MACE-MPA-0 (machine-learned potential) gives MgCd2Hg2O5 (P1) (remark: doubtful: the cell and its end members may not have kept one structure) an alloy formation enthalpy from the I-4 parent compounds MgCd4O5 and MgHg4O5 of 0.860 meV per atom.
GGA-PBEsol predicts that ordered Mg0.2Cd0.2Hg0.6O (P1) (remark: doubtful: the cell and its end members may not have kept one structure) has an alloy formation enthalpy from the I-4 parent compounds MgCd4O5 and MgHg4O5 of -7.345 meV per atom.
r2SCAN+rVV10 predicts that ordered Mg0.2Cd0.6Hg0.2O (P1) (remark: doubtful: the cell and its end members may not have kept one structure) has an alloy formation enthalpy from the I-4 parent compounds MgCd4O5 and MgHg4O5 of -2.651 meV per atom.